## organosilicate glass (SiCOH) with two methyl groups to three Si (modelled as Si27C18O45H54), reaction Si-O + HF → Si-F + H-O of one molecule with one Si-O bond, at one 1.63 Å bond picked as typical, with the attacked Si bonded to 3 O and 1 C, and the leaving O to 2 Si at an angle of 148° to the bond, in the product
r2SCAN+rVV10 results
remark: the glass is a bond-switching model
interatomic distance from the attacked Si center to the leaving-group O: 3.05 angstrom
distance of the molecule's fluorine atom from the attacked silicon atom: 1.60 angstrom
distance of the transferred hydrogen atom from the molecule's fluorine atom: 3.40 angstrom
d(O_leaving–H_transferred): 0.97 angstrom

## FSG dielectric (SiOF) with [F] = 7 at.% (Si36F8O68), reaction Si-O + H2O → Si-OH + H-O of one molecule with one Si-O bond, in the reactant complex for cleavage of one typical Si–O bond (length 1.63 Å, Si–O–Si angle 130°, Si center bound to 4 O, departing O to 2 Si)
r2SCAN+rVV10 results
remark: the glass is a bond-switching model
interatomic distance from the attacked Si center to the leaving-group O: 1.64 angstrom
distance of the molecule's oxygen atom from the attacked silicon atom: 3.51 angstrom
distance of the transferred hydrogen atom from the molecule's oxygen atom: 0.97 angstrom
d(O_leaving–H_transferred): 1.88 angstrom

## densified a-SiO2, reaction Si-O + HF → Si-F + H-O of one molecule with one Si-O bond, in the reactant complex for cleavage of one typical Si–O bond (length 1.63 Å, Si–O–Si angle 148°, Si center bound to 4 O, departing O to 2 Si)
r2SCAN+rVV10 results
remark: the glass is a bond-switching model
interatomic distance from the attacked Si center to the leaving-group O: 1.67 angstrom
distance of the molecule's fluorine atom from the attacked silicon atom: 2.55 angstrom
distance of the transferred hydrogen atom from the molecule's fluorine atom: 0.97 angstrom
d(O_leaving–H_transferred): 1.55 angstrom

## amorphous HfSiO4, reaction Si-O + H2 → Si-H + H-O of one molecule with one Si-O bond, at one 1.62 Å bond picked for a low transition state, with the attacked Si bonded to 4 O, and the leaving O to 1 Si and 2 Hf at angles of 98° and 155° to the bond, with the molecule beside it, before it reacts
r2SCAN+rVV10 results
remark: a learned potential made the glass
interatomic distance from the attacked Si center to the leaving-group O: 1.63 angstrom
separation between the Si under attack and the incoming molecule's attacking H: 2.60 angstrom
internuclear distance r between the attacking and transferred H atoms of the molecule: 0.75 angstrom
d(O_leaving–H_transferred): 2.29 angstrom

## Si36O75H6 model of amorphous SiO2 with a 1:6 OH-to-Si ratio, reaction Si-OH + NH3 → Si-NH2 + H2O of one molecule with one Si-OH bond, at one 1.62 Å bond picked for a low product, with the attacked Si bonded to 4 O, and the leaving O to 1 H and 1 Si at an angle of 114° to the bond, with the molecule beside it, before it reacts
r2SCAN+rVV10 results
remark: the glass is a bond-switching model; other bonds change too
interatomic distance from the attacked Si center to the leaving-group O: 1.62 angstrom
distance of the molecule's nitrogen atom from the attacked silicon atom: 3.81 angstrom
distance of the transferred hydrogen atom from the molecule's nitrogen atom: 1.02 angstrom
d(O_leaving–H_transferred): 2.29 angstrom

## amorphous ZrSiO4 network, reaction Si-O + H2O → Si-OH + H-O of one molecule with one Si-O bond, at one 1.62 Å bond picked for a low product, with the attacked Si bonded to 4 O, and the leaving O to 1 Si and 2 Zr at angles of 90° and 171° to the bond, in the product
r2SCAN+rVV10 results
remark: a learned potential made the glass; other bonds change too; the attacked bond doesn't fully break
interatomic distance from the attacked Si center to the leaving-group O: 1.72 angstrom
distance of the molecule's oxygen atom from the attacked silicon atom: 1.86 angstrom
distance of the transferred hydrogen atom from the molecule's oxygen atom: 3.22 angstrom
d(O_leaving–H_transferred): 1.00 angstrom

## amorphous Si4O5N2 network, reaction Si-O + H2O → Si-OH + H-O of one molecule with one Si-O bond, molecular precursor state at one scissile bond of 1.64 Å, chosen for a low-energy TS, Si to be attacked linked to 3 O and 1 N, leaving-group O linked to 2 Si at 94° to that bond
r2SCAN+rVV10 results
remark: a learned potential made the glass
interatomic distance from the attacked Si center to the leaving-group O: 1.65 angstrom
distance of the molecule's oxygen atom from the attacked silicon atom: 3.20 angstrom
distance of the transferred hydrogen atom from the molecule's oxygen atom: 0.97 angstrom
d(O_leaving–H_transferred): 2.05 angstrom

## BPSG dielectric containing three boron and two phosphorus atoms per 14 silicon atoms (represented by Si28B6P4O75), reaction Si-O + NH3 → Si-NH2 + H-O of one molecule with one Si-O bond, at one 1.65 Å bond picked for a low product, with the attacked Si bonded to 4 O, and the leaving O to 1 P and 1 Si at an angle of 137° to the bond, with the molecule beside it, before it reacts
r2SCAN+rVV10 results
remark: the glass is a bond-switching model
interatomic distance from the attacked Si center to the leaving-group O: 1.71 angstrom
distance of the molecule's nitrogen atom from the attacked silicon atom: 1.98 angstrom
distance of the transferred hydrogen atom from the molecule's nitrogen atom: 1.03 angstrom
d(O_leaving–H_transferred): 2.57 angstrom

## carbon-doped oxide (SiCOH) with one CH3 for every three Si (amorphous Si30C10O55H30 model), reaction Si-O + H2O → Si-OH + H-O of one molecule with one Si-O bond, post-reaction structure for a 1.6 Å scissile bond chosen as representative, where the attacked silicon had 4 O ligands and the leaving oxygen bound 2 Si at 145° to the bond
r2SCAN+rVV10 results
remark: the glass is a bond-switching model
interatomic distance from the attacked Si center to the leaving-group O: 3.48 angstrom
distance of the molecule's oxygen atom from the attacked silicon atom: 1.61 angstrom
distance of the transferred hydrogen atom from the molecule's oxygen atom: 1.76 angstrom
d(O_leaving–H_transferred): 0.97 angstrom

## amorphous Si2N2O network, reaction Si-O + HBr → Si-Br + H-O of one molecule with one Si-O bond, one 1.62 Å bond screened for a low transition-state energy, first shell of attacked Si: 2 O and 2 N, of leaving O: 2 Si at 120° from the bond, results at the TS geometry
r2SCAN+rVV10 results
remark: a learned potential made the glass; the attacked bond doesn't fully break; a higher saddle may lie on the way
interatomic distance from the attacked Si center to the leaving-group O: 1.72 angstrom
distance of the molecule's bromine atom from the attacked silicon atom: 2.83 angstrom
distance of the transferred hydrogen atom from the molecule's bromine atom: 1.85 angstrom
d(O_leaving–H_transferred): 1.06 angstrom

## amorphous Y2Si2O7 network, reaction Si-O + H2O → Si-OH + H-O of one molecule with one Si-O bond, at one 1.66 Å bond picked as typical, with the attacked Si bonded to 4 O, and the leaving O to 1 Si and 2 Y at angles of 99° and 126° to the bond, at the transition state
r2SCAN+rVV10 results
remark: a learned potential made the glass; other bonds change too; a higher saddle may lie on the way
interatomic distance from the attacked Si center to the leaving-group O: 2.45 angstrom
distance of the molecule's oxygen atom from the attacked silicon atom: 1.80 angstrom
distance of the transferred hydrogen atom from the molecule's oxygen atom: 2.48 angstrom
d(O_leaving–H_transferred): 0.99 angstrom

## hydrogen-free a-SiOC containing 9 at.% carbon (Si42C10O64 cell), reaction Si-O + HF → Si-F + H-O of one molecule with one Si-O bond, after reaction at a typical Si–O bond with length 1.6 Å and Si–O–Si angle 131°, attacked Si initially having 3 O and 1 C neighbors, leaving O having 2 Si
r2SCAN+rVV10 results
remark: the glass is a bond-switching model; the attacked bond doesn't fully break
interatomic distance from the attacked Si center to the leaving-group O: 1.76 angstrom
distance of the molecule's fluorine atom from the attacked silicon atom: 1.71 angstrom
distance of the transferred hydrogen atom from the molecule's fluorine atom: 3.21 angstrom
d(O_leaving–H_transferred): 0.98 angstrom

## hybrid organosilica glass (SiCOH) with CH2 substituted for one in four bridging oxygens (simulation cell Si32C16O48H32), reaction Si-O + HF → Si-F + H-O of one molecule with one Si-O bond, after reaction at a single site chosen for low TS energy (bond length 1.63 Å, attacked Si bound to 3 O and 1 C, leaving O bound to 2 Si at 138° to the reacting bond)
r2SCAN+rVV10 results
remark: the glass is a bond-switching model
interatomic distance from the attacked Si center to the leaving-group O: 3.72 angstrom
distance of the molecule's fluorine atom from the attacked silicon atom: 1.60 angstrom
distance of the transferred hydrogen atom from the molecule's fluorine atom: 1.67 angstrom
d(O_leaving–H_transferred): 0.97 angstrom

## organosilicate glass (SiCOH) with one methyl group to each Si (modelled as Si22C22O33H66), reaction Si-O + NH3 → Si-NH2 + H-O of one molecule with one Si-O bond, at one 1.62 Å bond picked as typical, with the attacked Si bonded to 3 O and 1 C, and the leaving O to 2 Si at an angle of 150° to the bond, with the molecule beside it, before it reacts
r2SCAN+rVV10 results
remark: the glass is a bond-switching model
interatomic distance from the attacked Si center to the leaving-group O: 1.62 angstrom
distance of the molecule's nitrogen atom from the attacked silicon atom: 5.60 angstrom
distance of the transferred hydrogen atom from the molecule's nitrogen atom: 1.02 angstrom
d(O_leaving–H_transferred): 6.42 angstrom

## amorphous SiOₓ with x = 1.75 (modelled as Si40O70), reaction Si-O + HF → Si-F + H-O of one molecule with one Si-O bond, at one 1.62 Å bond picked as typical, with the attacked Si bonded to 4 O, and the leaving O to 2 Si at an angle of 125° to the bond, in the product
r2SCAN+rVV10 results
remark: the glass is a bond-switching model; the attacked bond doesn't fully break
interatomic distance from the attacked Si center to the leaving-group O: 2.07 angstrom
distance of the molecule's fluorine atom from the attacked silicon atom: 1.60 angstrom
distance of the transferred hydrogen atom from the molecule's fluorine atom: 2.38 angstrom
d(O_leaving–H_transferred): 0.98 angstrom

## phosphosilicate glass (PSG) with P:Si = 1:8 (Si32P4O74 model), reaction Si-O + H2 → Si-H + H-O of one molecule with one Si-O bond, at one 1.63 Å bond picked for a low product, with the attacked Si bonded to 4 O, and the leaving O to 2 Si at an angle of 156° to the bond, in the product
r2SCAN+rVV10 results
remark: the glass is a bond-switching model
interatomic distance from the attacked Si center to the leaving-group O: 3.83 angstrom
separation between the Si under attack and the incoming molecule's attacking H: 1.46 angstrom
internuclear distance r between the attacking and transferred H atoms of the molecule: 2.09 angstrom
d(O_leaving–H_transferred): 0.97 angstrom